Computed values

compound, system, method, remark, ²H NMR quadrupolar coupling parameter C_Q [MHz], quadrupole asymmetry parameter η
amorphous form of InGaZnO4, "H atom (of a hydroxyl; nearest O at 0.972 and 1.90 Å; its O has Ga at 2.00 Å (which has 5 O), Zn at 2.04 Å (5 O), In at 2.31 Å (5 O)) at interstitial H (charge -1; as a hydroxyl; nearest metals Ga at 2.3 Å, Ga at 2.4 Å, Zn at 2.4 Å, In at 2.6 Å and Zn at 2.7 Å)", r2SCAN, "such values missed their lab check, which had only other elements; a learned potential made the glass; it may ionize in a larger cell; metals trap two of the electrons, and in HSE06 such forms are almost never as stable as charge +1; includes a lasting rearrangement of the glass", 0.260, 0.02